{"compound": "KMgBi", "space_group": "P4/nmm", "method": "MPB, on r2SCAN+rVV10 with the gap of HSE06", "short-wavelength limit of anomalous group-velocity dispersion in a waveguide [nm]": 1428}
{"compound": "o-YMnO3(1 0 0) surface", "method": "DFT (r2SCAN)", "VBM depth below vacuum [eV]": 4.7}